DFT results

With r²SCAN+rVV10, we obtain for Na6ZnBr6Cl2 (space group Fm-3m) a principal EFG component V_zz at the Na site of -0.25 ×10²¹ V/m², a Na-site field-gradient asymmetry parameter of 0.10, an abs(C_Q) for Na of 0.626 MHz, a highest-frequency Na NQR line of 0.314 MHz, a principal EFG component V_zz at the Zn site of 0.00 ×10²¹ V/m² and a principal EFG component V_zz at the Br site of 11.4 ×10²¹ V/m².
With DFT-r2SCAN, we obtain for Mg4VPd15 (space group P4/mmm) a principal EFG component V_zz at the V site of 0.18 ×10²¹ V/m², a V-site field-gradient asymmetry parameter of 0.00, an abs(C_Q) for V of 0.227 MHz and a highest-frequency V NQR line of 0.049 MHz.
Calculations on Sr2Zn5In (space group Cmcm) with DFT-r2SCAN yield a principal EFG component V_zz at the In site of 8.39 ×10²¹ V/m², an In-site field-gradient asymmetry parameter of 0.25, an abs(C_Q) for In of 157 MHz and a highest-frequency In NQR line of 26.0 MHz.
Calculations on EuPt2As2 (space group P4/nmm) with DFT-r2SCAN yield a principal EFG component V_zz at the Eu site of -1.43 ×10²¹ V/m², a Eu-site field-gradient asymmetry parameter of 0.06, an abs(C_Q) for Eu of 31.3 MHz and a highest-frequency Eu NQR line of 9.38 MHz.